At the LAK on r2SCAN geometries level, a Ga atom (bonded to 5 O; to 4 O without the defect; 2.54 Å from the defect) at interstitial H (charge -1; as a hydroxyl; nearest metals Zn at 2.5 Å, Ga at 2.5 Å, Zn at 2.6 Å, Ga at 2.7 Å and Zn at 2.8 Å) in a-InGaZnO (In:Ga:Zn = 1:1:2) (remark: such values missed their lab check; a learned potential made the glass; metals trap two of the electrons, and in HSE06 such forms are almost never as stable as charge +1; includes a lasting rearrangement of the glass) shows a quadrupole coupling C_Q of ⁷¹Ga of 9.2 MHz.

At the transition-state theory on r2SCAN+rVV10 level, the reaction TiCl4 → TiCl3* + Cl* (dissociative adsorption) on bare anatase TiO2(101) (1.16 nm² cell) (remark: this method missed its lab check on barriers) shows a log10 of the rate constant of crossing the barrier in s⁻¹ (from the adsorbed state, 100 °C) of 9.4, a log10 of the rate constant of crossing the barrier in s⁻¹ (from the adsorbed state, 200 °C) of 10.3, a log10 of the rate constant of crossing the barrier in s⁻¹ (from the adsorbed state, 300 °C) of 10.9 and a log10 of the rate constant of crossing the barrier in s⁻¹ (from the adsorbed state, 400 °C) of 11.3.

At the unimolecular rate theory on CCSD(T)//PBE0-D3(BJ) level, gaseous cyclo[C(CH2CH3)(SiCl3)CHCHCHCH] (10 Pa in 100 Pa of N2) (remark: the same calculation in ωB97M-V missed its lab check on main-group rates; faster routes may be missing) shows a log10 of an upper bound on the total one-step unimolecular decomposition rate in s⁻¹ (400 °C) of -2.2.

At the r2SCAN+rVV10 level, Be+Sn co-substituted GaN in the zinc blende structure (cation site fractions: Be 4.17%, Sn 4.17%) (stress-free, one quasi-random Ga44Be2Sn2N48 cell) shows an effective coordination number of Ga of 4.0, a mean bond length of Ga of 1.944 Å, an effective coordination number of Sn of 4.0, a mean bond length of Sn of 2.045 Å, an effective coordination number of Be of 4.0 and a mean bond length of Be of 1.822 Å.

At the r2SCAN on HSE06 geometries level, Pd substituting for Zn in ZnO (zinc oxide) (charge +1, spin 3/2, about C3v symmetry, nucleus: Zn with 4 O at 1.95 to 2.02 Å, 3.24 Å from the atom with the most spin, mean of 3 alike) shows a quadrupole coupling eQVzz/h of ⁶⁷Zn of 12.4 MHz and a net spin on the atom (in its Voronoi cell) of 0.005 electrons.

At the rev-vdW-DF2 level, a single Ga-for-Ti substitution 3.8 Å under the mixed Si–Ti termination of Ti5Si3(0001) (remark: this method missed its lab check on pure metals; run without spin, though it may be magnetic) shows a substitution energy (Ga taken from gaseous GaH3 minus 3/2 H2, Ti returned to solid Ti) of 0.07 eV.

According to r2SCAN+rVV10, a free-standing (111) film of 6 cation layers cut from polar orthorhombic (Pca21) ZrO2 (polar axis c, with 1 × (OH⁻ added on the positive face and H⁺ added on the negative face), doped with 2 La for Zr and 1 O vacancy per 46 Å² cell, dopants in the outermost cation layer at the polarization's positive face) (remark: not checked against measurements) has a mean effective coordination number of La of 6.1, a mean bond length of La of 2.409 Å, a mean Bader charge of La of 2.15 e, a shortest distance from La to La of 3.64 Å, a shortest distance from La to O vacancy of 1.58 Å and a mean change in the bond vectors far from the dopants of 0.01 Å.

At the DD-r2SCAN level, Sc substituting for Hf neighboring a Li interstitial in monoclinic HfO2 (P21/c) (in its lowest form at each charge) (remark: not checked against measurements) shows a relaxation volume (charge +1, Fermi level at the valence band top) of 1.8 Å³ and a relaxation volume (charge +1, Fermi level at the conduction band bottom) of 3.1 Å³.

According to rev-vdW-DF2//r2SCAN+rVV10, the reaction NH2* + H* → NH* + H2(g) (elimination from an adsorbed fragment; the group's H leaves with the other site's H, and its N atom bonds to that site) at two bonded surface atoms (In-NH2 and N-H) on otherwise unpassivated InN(10-10) surface (1.61 nm² cell) (remark: not checked against measurements; the surface rearranged as it relaxed) has a reaction energy (to the separated products) of 3.37 eV, a reaction energy (to the adsorbed products, before desorption) of 3.30 eV and a desorption energy of the gaseous product of 0.07 eV.

At the scalar-relativistic LDA level, an isolated neutral Lu–Ta atom pair (lowest electronic state found, relative to the separate atoms) (remark: not checked against measurements; lacks spin-orbit coupling, which matters here) shows an interaction energy (1.8 Å apart) of 1.923 eV, an interaction energy (2 Å apart) of -1.385 eV and an interaction energy (2.2 Å apart) of -2.452 eV.

At the HSE06 on r2SCAN geometries level, an O atom (bonded to 1 In and 3 Ga at 1.90 to 2.59 Å) in amorphous In-Ga-O with In:Ga = 1:2 (defect-free, quenched sample 3) (remark: such values missed their lab check; a learned potential made the glass) shows a quadrupole coupling C_Q of ¹⁷O of 4.05 MHz.

According to PBEsol ΔSCF on HSE06 geometries, a C atom (bonded to 3 Si at 1.78 to 1.79 Å; 3.4 Å from the defect's centre; 1.2 Å into the 4H-SiC from the interface) at interstitial C (charge -1; spin moment 1 μB; 1.2 Å into the amorphous SiO2 from the interface) in a stack of SiO2 film on (1-100)-oriented 4H-SiC (remark: atoms' shifts narrowly missed their lab check; one small model of the interface) has an initial-state part of the C 1s shift (relative to the mean line inside the 4H-SiC without the defect) of -2.08 eV and a final-state (screening) part of the C 1s shift (relative to the mean line inside the 4H-SiC without the defect) of -0.06 eV.